Calculated properties

[r2SCAN+rVV10 with HSE06 band edges] Al2SbAs [P-4m2, No. 115], phosphorus interstitial, an ordered alloy (remark: a lower state may be missing; such peaks were too low in GaN): emission maximum assuming radiative hole capture by a center of charge -1 = 0.52 eV
[r2SCAN] extra Y atom in amorphous SiOₓ with x = 1.5, charge +2, mean over cells' lowest sites (remark: the glass is a bond-switching model; charge or spin leaves the guest in some cells): N↑ − N↓ = 1 μ_B
[r2SCAN] H-decorated N dangling bond at an Si–N–Si site close to the Si3N4-on-Si(001) interface, 3.3 Å into the amorphous Si3N4 from interface 2 (remark: one site in one model; a lower structure may be missing; not checked against measurements): hydrogen binding energy relative to the interstitial 4.3 Å inside amorphous Si3N4, with the Fermi level at the silicon valence band maximum (positive if bound) = 1.73 eV, hydrogen binding energy relative to the interstitial 4.3 Å inside amorphous Si3N4, with the Fermi level at the middle of the Si band gap (positive if bound) = 1.73 eV, Eb (>0 bound) vs. interstitial H at 4.3 Å in a-Si3N4, EF = E_CBM(Si) = 1.62 eV
[r2SCAN] In-Ga-Zn oxide (amorphous, 3:1:1 metal atomic ratio), In atom (bonded to 5 O at 2.04 to 2.24 Å), defect-free, quenched sample 5 (remark: such values missed their lab check, which had only other elements; a learned potential made the glass): QCC C_Q for In-115 = 168 MHz, ηQ = 0.37
[PBEsol on HSE06 geometries] monoclinic HfO2 [P21/c, No. 14], complex formed by the lithium interstitial and a titanium-for-hafnium substitution, charge 0, spin 1/2, about C1 symmetry: net spin magnetization summed over all Hf sites = 0.05 electrons, net spin magnetization summed over all Li sites = 0.04 electrons, net spin magnetization summed over all O sites = 0.10 electrons, net spin magnetization summed over all Ti sites = 0.81 electrons
[binary-encounter-Bethe (BEB) theory on G0W0 levels//ωB97X-D3(BJ)] gaseous [Al(NMe2)3]2, name: tris(dimethylamido)aluminium dimer (remark: this method missed its lab check): total electron ionization (EI) cross-section maximum = 58.7 Å²
[HSE06] alpha-Al2O3 [R-3c], N on O's site next to Y on Al's site, in its lowest form at each charge (remark: the pair may not be bound; not checked against measurements): minimum principal component of the elastic dipole tensor, charge state -1, Fermi level at the valence band maximum (positive for expansion) = 14.2 eV, intermediate principal value of the elastic dipole tensor (positive = expansive) for charge state -1, Fermi level at the VBM = 32.5 eV, maximum eigenvalue of the elastic dipole tensor Pij for q = -1 and EF = E_VBM (positive = expansive) = 34.2 eV
[PBEsol ΔSCF on r2SCAN+rVV10 geometries] NH2/H-terminated Si(100)-(2×1) (one of each per dimer, all NH2 on the same side of the dimer row), surface N atom (bonded to 2 H and Si, and to In of the adsorbate; 0.1 Å below the adsorbate-free surface's top heavy atom) beside the adsorbed product of the step N-H* + InMe3 → N-InMe2* + CH4, coverage 0.85 per nm² (remark: its lab check passed, but had no case like this; the product may have lower forms): EB(N 1s) (adsorbate-free surface E_vac = 0, calibrated to one experimental line) = 403.26 eV
[HSE06] O interstitial near the Si(001) interface with SiO2, 0.4 Å into the Si from interface 1, bonded to 2 Si at charge +2, bonded to 2 Si at charge -2 (remark: one site in one model; one charge is only metastable; includes a wider rearrangement of the stack; the defect moves or rebonds away from this site; its depth differs with its charge; this method missed its lab check; includes rebonding): vertical trap level ET − EV(Si) for charge +1 → 0 = 1.14 eV, E_relax after vertical transition (+1 → 0) = 3.72 eV, mass-weighted distortion ΔQ (+1/0) = 16.2 amu^½ Å
[DD-r2SCAN] 4H-SiC, complex formed by the fluorine interstitial and a magnesium-for-silicon substitution, in its lowest form at each charge (remark: not checked against measurements): minimum principal component of the elastic dipole tensor, charge state -1, Fermi level at the valence band maximum (positive for expansion) = 17.9 eV, intermediate principal value of the elastic dipole tensor (positive = expansive) for charge state -1, Fermi level at the VBM = 18.3 eV, maximum eigenvalue of the elastic dipole tensor Pij for q = -1 and EF = E_VBM (positive = expansive) = 33.9 eV
[TASK on r2SCAN geometries] scandium-doped GaAs (F-43m) with a dopant concentration of 3.4×10²⁰ atoms/cm³ (1.56% of the gallium replaced), periodic array of neutral dopants, at the undoped r2SCAN lattice, no spin-orbit coupling (remark: not checked against measurements): band centre of the lowest Sc d band within the conduction band, measured from the valence band maximum = 2.30 eV, bottom edge of the lowest conduction-band Sc d level, measured from the VBM = 2.15 eV, top of the lowest scandium d level in the conduction band relative to the valence band maximum = 2.41 eV, occupancy of the lowest Sc d level in the conduction band = 0.0 %, localisation on the Sc atom of the lowest Sc d band in the conduction band = 59 %
[HSE06-D3(BJ)//r2SCAN+rVV10] bare bixbyite Y2O3(111), ligand transfer O* + CCl4 → O-CCl3* + Cl*, which hands Cl to a top Y atom (originally bonded to 5 O), 1.94 nm² cell (remark: not checked against measurements; a lower path may exist; the ligand ends on another atom): ΔE‡ relative to the adsorbed state = 0.76 eV, transition-state energy vs. reactants at infinite separation = -0.27 eV, transition-state energy relative to the final state, ETS − EFS = 4.12 eV, highest overall barrier between any state and a later state on the energy profile = 0.76 eV
[r2SCAN] TiSi2 [Fddd, No. 70], iodine interstitial, most stable site, I takes a site of Si and pushes that atom out, I next to 5 Ti and 10 Si, host Si displaced off the lattice sites (remark: rough, from a coarse k-mesh): relaxation volume ΔV_rel = 28.4 Å^3
[HSE06 on r2SCAN+rVV10 geometries] monoclinic P21/c HfO2 with 6.25% cation-site Gd doping and 1.56% of O sites vacant for charge compensation, clamped to the polar phase's (111) plane at +3% biaxial strain, in its own lowest orientation, one quasi-random Hf30Gd2O63 cell (remark: not checked against measurements): energy relative to the polar orthorhombic Pca2_1 film = -30.2 meV per formula unit
[PBEsol] molybdenite (MoS2) [P63/mmc, No. 194], complex formed by a tungsten-for-molybdenum substitution and a carbon-for-sulfur substitution, 2H polytype, at the measured lattice, charge -1, Cs symmetry: C-W bond distance at the defect site = 2.033 Å
[r2SCAN ΔSCF on r2SCAN+rVV10 geometries] clean (0001) surface of ruthenium, F atom (bonded to Ta; F-Ta 1.88 Å) of intact adsorbed TaF5, coverage 0.99 per nm² (remark: not checked against measurements): initial-state part of the F 1s shift (relative to F bonded to Ta in gaseous TaF5, a mean over 5 such atoms, after adding the adsorbate-free surface's work function) = -1.44 eV
[r2SCAN] In-Ga-Zn oxide (amorphous, 2:1:3 metal atomic ratio), O atom (bonded to 2 In and 2 Zn; 3.72 Å from the defect) at an O vacancy holding one H (charge -1; as H on metal; the missing O was bonded to 1 In and 3 Zn; nearest metals Zn at 2.0 Å, Zn at 2.2 Å, In at 2.2 Å, Zn at 2.4 Å and Zn at 3.2 Å) (remark: such values missed their lab check; a learned potential made the glass; it may ionize in a larger cell; metals trap two of the electrons, and in HSE06 such forms are almost never as stable as charge +1): ¹⁷O quadrupole coupling constant (C_Q) = 2.09 MHz, ηQ = 0.47
[r2SCAN-D4//ωB97X-D3(BJ)] gas-phase dissociative electron attachment e⁻ + Y(NH2)(OEt)2 → Y(NH2)(OEt) + OEt⁻ (remark: not checked against measurements): minimum energy thermochemically required for the reaction at 0 K = 3.07 eV
[r2SCAN ΔSCF on r2SCAN+rVV10 geometries] clean (111) surface of platinum, surface Pt atom (bonded to 9 Pt, and to C of the adsorbate; 0.2 Å above the adsorbate-free surface's top heavy atom; one of 2 alike) beside reacted AlEt3 (split into C2H5Al (on Pt) and 2 × C2H5 (on Pt)), coverage 0.94 per nm² (remark: its lab check passed, but had no case like this; other products may be lower): Pt 4f7/2 core-level binding energy relative to EF (calibrated against one experimental peak) = 71.53 eV, Pt 4f7/2 binding energy shift relative to the substrate peak = 0.47 eV, initial-state contribution to the Pt 4f7/2 core-level shift relative to the substrate peak = -0.01 eV, screening component of the substrate-referenced platinum 4f7/2 binding-energy shift = 0.48 eV
[HSE06 (relaxed in HSE06)] F-doped amorphous Ga-Zn-O (one F_O, Ga:Zn = 1:1), Fermi level at the conduction band minimum, against ½F2 and ½O2 (remark: a learned potential made the glass; not checked against measurements; some of its traps are shallow in r2SCAN, and may ionise in a larger cell): standard deviation of the site-dependent formation energy for the charge state q = -1 = 0.36 eV
[HISS] Ga dangling bond (backed by two As and one O) with added NH2 near the interface of Al2O3 on cation-terminated In0.5Ga0.5As(001), 0.4 Å into the In0.5Ga0.5As from interface 1, the upper cation-terminated (001) face of In0.5Ga0.5As against Al2O3 (remark: one site in one model; the site was built around H, so may be tight; a lower structure may be missing; not checked against measurements): binding energy of NH2 at the defect relative to a free NH2 radical (positive if bound), same charge 0 before and after = 3.34 eV, ΔEb (positive if bound) relative to a free NH2 radical for EF = E_VBM(In0.5Ga0.5As) = 2.33 eV, energy released on binding a free NH2 radical, Fermi level at the middle of the In0.5Ga0.5As band gap = 2.75 eV, binding energy (positive if bound) relative to a free NH2 radical, Fermi level at the CBM of In0.5Ga0.5As = 3.17 eV
[optB88-vdW//rev-vdW-DF2] reaction Al(Me-amd)I* → Al(Me-amd)* + I* on Al-terminated Ni2Al3(10-11), Me-amd: N,N'-dimethylacetamidinate (remark: this method puts whole depositions too far uphill): energy of reaction with all species adsorbed separately = 0.09 eV
[r2SCAN+rVV10] vanadium on In's site in free-standing monolayer InSe (remark: such values missed their lab check): transition level ε(+1/0) measured from the VBM = 0.01 eV, transition level ε(+1/0) measured down from the CBM = 2.06 eV, position of the +1/0 defect transition level relative to E_vac = -6.26 eV, transition level ε(0/−1) measured from the VBM = 1.87 eV, transition level ε(0/−1) measured down from the CBM = 0.20 eV, position of the 0/-1 defect transition level relative to E_vac = -4.40 eV
[r2SCAN molecular dynamics] clean Cu(111) + 13.7 N/nm², recoil ejection of N from the surface, kick along the outward normal to the N atom, which has 4 N-Cu bonds to the surface and is outermost, 0.66 nm² cell at 0 K, one trajectory after a recoil of 6.271 eV (remark: may be off, as the trajectory didn't conserve energy well): rise in potential energy 5.93 fs into the simulation = 0.92 eV, rise in potential energy 12.76 fs into the simulation = 2.77 eV, rise in potential energy 20.07 fs into the simulation = 4.16 eV, rise in potential energy 32.52 fs into the simulation = 4.92 eV, rise in potential energy 48.82 fs into the simulation = 5.27 eV, rise in potential energy 71.28 fs into the simulation = 5.63 eV
[PBEsol on r2SCAN+rVV10 geometries] wurtzite Al0.67Sc0.33N(0001) thin-film capacitor with its top and bottom Mo(110) electrodes shorted together, 8 cation planes thick, ordered alloy with zigzag chains of the rarer cation, bcc Mo strained to fit the film, abrupt single-domain model, with 1/3 N removed for each outermost cation at its top interface, polarized toward the top interface (remark: not checked against measurements): E⊥ in the film (normal to the film plane, negative if opposing P) = -0.3 MV/cm
[DLPNO-CCSD(T)/CBS//B3LYP-D4 plus ωB97M-V/SMD solvation] the aqueous reaction HCl + Al(OH)2(NHAlF2(H2O))(H2O) → Al(OH)2(NH2)(H2O) + AlF2Cl(H2O), undissociated molecules at 1 mol/L in pure water, no explicit solvent (remark: checked against only a few measurements): ΔG at 25 °C = -65.0 kJ mol⁻¹
[r2SCAN] interstitial F at the Σ3 (112)[1-10] symmetric tilt grain boundary in L12 Al3Sc, 0.61 solute atoms per nm² (remark: not checked against measurements): E_seg at the most stable site vs. the same site type in bulk Al3Sc (negative if bound) = -1.14 eV
[PBEsol ΔSCF on HSE06 geometries] amorphous HfO2 film on amorphous In3GaZn2O8, Hf atom (bonded to 5 O at 1.93 to 2.13 Å; 2.1 Å from the defect's centre; 1.5 Å into the amorphous HfO2 from the interface) at an O vacancy (charge 0; 0.5 Å into the amorphous In3GaZn2O8 from the interface) in a stack (remark: atoms' shifts narrowly missed their lab check; one small model of the interface; the frozen core made Hf's shifts 21% too large in test molecules): ΔBE (Hf 4f, same atom, with defect minus without) = 0.09 eV, Hf 4f core-level shift in the initial-state approximation, with respect to the same atom in the absence of the defect = 0.21 eV, final-state term of ΔEB(Hf 4f) relative to the same atom in the defect-free model = -0.12 eV
[r2SCAN+rVV10] a free-standing (110) film of 4 cation layers cut from rutile (P42/mnm) SnO2, 2×1 cell, with 1 × (O replaced by 2 Cl) on each face per 43 Å² cell (remark: the same calculation in HSE06 missed its lab check; the k-mesh can miss a band edge): mean bulk-based ionization potential (IP) of the top and bottom surfaces = 8.66 eV
[HSE06] rutile (TiO2), complex formed by the hydrogen interstitial and an aluminum-for-titanium substitution, charge -1, spin 1/2, about C1 symmetry, nucleus: Ti with 6 O at 1.87 to 2.05 Å, 2.89 Å from the atom with the most spin (remark: hardly checked against measurements for such a metal; much of the isotropic part may be the PAW potential's error; the orbital term is left out, and may be large): isotropic HFCC of titanium-47 = 0.90 MHz
[HSE06] Si dangling bond back-bonded to two Si and one O near the Al2O3/Si(001) interface, 0.6 Å into the Si from interface 1, the upper (001) face of Si against Al2O3, total charge 0, reaction: Si• + H2 → Si-H + H (remark: one path at one site in one model; may include a change elsewhere in the stack; this method missed its lab check): asymptotic reaction energy (separated reactants to separated products) = 1.10 eV
[r2SCAN] BN [F-43m, No. 216], silver-for-boron substitution (remark: this charge state isn't settled): Q_Bader(Ag), q = +2 = 0.97 e, Q_Bader(Ag), q = +1 = 0.91 e, Q_Bader(Ag), q = 0 = 0.82 e